crystal	system	theory	remark	result
OH-terminated amorphous InGaZnO4 (6.9 OH nm⁻²)	Ga atom (bonded to 3 C, and to O of the surface) of intact adsorbed GaEt3, at a coverage of 0.86/nm²	HSE06 ΔSCF on r2SCAN+rVV10 geometries	its lab check passed, but had no case like this; one small patch, and a learned potential made the glass; the surface is metastable, as it has a lower form	core-level Ga 2p3/2 binding-energy shift (relative to the substrate's own line) -1.00 eV
bare TiN(100)	MoO2Br2 adsorbed on a full inhibitor layer of acetylacetone (enol) (bound by Hacac → C5H7O2* + ½ H2; 3.4 per nm²), less one molecule per cell,, 1.78 nm² cell	transition-state theory on rev-vdW-DF2//r2SCAN+rVV10	not checked against measurements; the adsorbed precursor is ionized, so this holds only at about one per cell; with estimated vibrations	Arrhenius activation energy of molecular desorption (400 °C) 0.73 eV; log10 of the rate constant of molecular desorption in s⁻¹ (250 °C) 9.9; log10 of the rate constant of molecular desorption in s⁻¹ (400 °C) 11.5; log10 of the rate constant of molecular desorption in s⁻¹ (550 °C) 12.5